DFT results

Task: estimate the r2SCAN ΔSCF on r2SCAN+rVV10 geometries result for a surface Al atom (bonded to 5 O, and to N of the adsorbate; 0.9 Å below the adsorbate-free surface's top heavy atom) beside reacted SiMe3(NMe2) (split into C4H12NSi (on Al and O) and CH3 (on Al)) on clean amorphous Al2O3 (0.90 nm⁻² coverage) (remark: its lab check passed, but had no case like this; one small patch, and a learned potential made the glass; its calibration, in a metal, may not carry over; other products may be lower).
Answer: BE(Al 2p3/2) relative to E_vac of the surface prior to adsorption (single-line experimental calibration) 80.23 eV